When Zn<sub>3</sub>TeS<sub>2</sub> (#44) is calculated with HSE06, the theoretical E<sub>gap</sub> is 2.1 eV.
We ran r2SCAN on Mn<sub>4</sub>RuGe<sub>3</sub> (#162) and found that its theoretical E<sub>gap</sub> is 0.0 eV.
When HfZr<sub>2</sub>N<sub>4</sub> (#62) is calculated with HSE06, the theoretical E<sub>gap</sub> is 0.5 eV.
We ran r2SCANh on B<sub>2</sub>AsP (#122) and found that its theoretical E<sub>gap</sub> is 1.9 eV.